DFT results

LiNi2Si (Fm-3m)
functional: DFT-r2SCAN
ρ_ph(300 K) along the best-conducting direction (r2SCAN): 6.36 μΩ-cm
resistivity anisotropy ρ_max/ρ_min (r2SCAN): 1
Ziman resistivity ρ_e-ph at T = 77 K (r²SCAN): 0.81 μΩ-cm
temperature coefficient of the phonon-limited resistivity at room temperature: 0.38 % per K
electron transport lifetime τ_tr at room temperature (Drude model, r2SCAN): 15.8 fs
r2SCAN plasma frequency: 6.98 eV

TcRh3 (R-3m)
functional: phonons alone in r²SCAN, at 300 K
electron mean free path λ at room temperature (r2SCAN): 5.0 nm

InTe (P63/mmc)
functional: r²SCAN+rVV10
electron density-of-states effective mass: 0.62 m_e
electron effective mass in the lightest direction: 0.25 m_e
heaviest principal electron mass: 0.30 m_e
interband spacing to the next-higher band at the electron band edge: 0.59 eV
DOS effective mass m_d* for holes: 0.48 m_e
minimum eigenvalue of the hole effective-mass tensor: 0.10 m_e
observed: InTe (tetragonal, I4/mcm): electron mass = 0.09 m_e, hole mass = 0.26 m_e

KGeAs (R3m)
functional: r²SCAN+rVV10
net spin moment: 0.00 μB/atom

LaPdIn2 (Cmcm)
functional: DFT-r2SCAN
net spin moment: 0.00 μB/atom

monoclinic Nd2Ti2O7 (P2_1)
functional: DFT-PBEsol
remark: without LO-TO splitting
top zone-centre optical mode: 801 cm⁻¹

Tb3AuSnS7 (P63)
functional: DFT-HSE06
remark: 4f levels left out
calculated direct gap E_g^dir: 2.54 eV

BiMg2O2(PO4) (Pnma)
functional: DFT-HSE06
calculated band gap E_g: 5.08 eV